DFT results

AgIn2S3I in Cm, no. 8 by DFT-r2SCAN => high-frequency dielectric constant ε_∞ (r2SCAN) 5.74
NaBiSe2 in R-3m, no. 166 by r²SCAN with spin-orbit coupling => VB-edge spin splitting Δ_v from r2SCAN 0.000 meV, Rashba parameter at the VBM (r2SCAN) 0.00 eV Å, r2SCAN spin splitting at the conduction band minimum 0.000 meV, r2SCAN Rashba coefficient α_R at the CBM 0.00 eV Å, r2SCAN VBM valley splitting 0.000 meV
Mg2PN3 in Cmc21 by DD-r²SCANH => difference between the lowest direct and fundamental band gaps (E_dir − E_g) in DD-r2SCANH 0.73 eV
Zn2VN3 in Cmc21, no. 36 by DFT-r2SCAN => crystal density 5.40 g/cc, energy relative to competing phases -125 meV/atom, crystal binding energy relative to isolated atoms 4.26 eV atom⁻¹
FeSi-type MnSi by DFT-r2SCAN => net spin moment 1.01 Bohr magnetons per atom; vs experiment: saturation moment per atom 0.2 μB (magnetization measurement)
Ba2PCl in R-3m, no. 166 by r²SCAN+rVV10 => ΔH_f -2.00 eV atom⁻¹
BeGa2Se4 in I-42m, no. 121 by DFT-r2SCAN => V/N 22.5 Å³/atom
Mg2VN3 in Cmc21, no. 36 by DD-r²SCANH => difference between the lowest direct and fundamental band gaps (E_dir − E_g) in DD-r2SCANH 0.36 eV
vacancy-ordered double perovskite Rb2HfCl6 in Fm-3m, no. 225 by r²SCAN+rVV10 => crystal density 3.70 g/cc, energy relative to competing phases -108 meV/atom, crystal binding energy relative to isolated atoms 4.16 eV atom⁻¹
SrAg2Sn2 in I4/mmm by DFT-r2SCAN => computed bandgap 0.00 eV
Ca2SbCl in R-3m, no. 166 by r²SCAN+rVV10 => net spin moment 0.00 Bohr magnetons per atom
Na2TiCl6 in Fm-3m, no. 225 by r²SCAN+rVV10 => ΔH_f -1.93 eV atom⁻¹
Ca2PI in R-3m, no. 166 by r²SCAN+rVV10 => net spin moment 0.00 Bohr magnetons per atom
BeIn2S4 in I-42m, no. 121 by DFT-r2SCAN => ΔH_f -0.88 eV atom⁻¹
BaAg2Ge2 in I4/mmm, no. 139 by DFT-r2SCAN => modulus of elasticity in shear 35 GPa, Young's modulus (Y) 89 GPa
inverse Heusler Mn2CoSi by DFT-r2SCAN => incompressibility 167 GPa
LaRh5Si2 in Immm, no. 71 by DFT-PBEsol => modulus of elasticity in shear 70 GPa, Young's modulus (Y) 186 GPa
vacancy-ordered double perovskite Rb2ZrCl6 by r²SCAN+rVV10 => modulus of elasticity in shear 10 GPa, Young's modulus (Y) 24 GPa
K2TiBr6 in Fm-3m, no. 225 by r²SCAN+rVV10 => crystal density 3.71 g/cc, energy relative to competing phases 7 meV/atom, crystal binding energy relative to isolated atoms 3.40 eV atom⁻¹
Mg2NbN3 in Cmc21 by DFT-r2SCAN => high-frequency dielectric constant ε_∞ (r2SCAN) 5.25
vacancy-ordered double perovskite Cs2TiBr6 by r²SCAN+rVV10 => ΔH_f -1.77 eV atom⁻¹; vs experiment: formation enthalpy -1553 kJ/mol
BaAg2Sn2 in I4/mmm by DFT-r2SCAN => incompressibility 54 GPa
Ag2MgI4 in I-42m by DD-RSH-CAM with spin-orbit coupling => computed bandgap 4.40 eV
parkerite-type Rh3Bi2Se2 by DFT-r2SCAN => crystal density 9.90 g/cc, energy relative to competing phases 41 meV/atom, crystal binding energy relative to isolated atoms 4.07 eV atom⁻¹, electronic DOS g(E_F) 0.40 per eV per atom
Ca2BiCl in R-3m, no. 166 by r²SCAN+rVV10 => ΔH_f -1.61 eV atom⁻¹
Ba2SbBr in R-3m, no. 166 by r²SCAN+rVV10 => ΔH_f -1.79 eV atom⁻¹
Sr2SbBr in R-3m, no. 166 by r²SCAN+rVV10 => modulus of elasticity in shear 16 GPa, Young's modulus (Y) 40 GPa
chalcopyrite AgAlS2 by DFT-r2SCAN => crystal density 3.89 g/cc, energy relative to competing phases -79 meV/atom, crystal binding energy relative to isolated atoms 4.01 eV atom⁻¹; vs experiment: density 3.94 g/cm³ (chalcopyrite)
TlLuTe2 in R-3m by DFT-r2SCAN => high-frequency dielectric constant ε_∞ (r2SCAN) 9.05
BeGa2S4 in I-42m, no. 121 by DFT-r2SCAN => net spin moment 0.00 Bohr magnetons per atom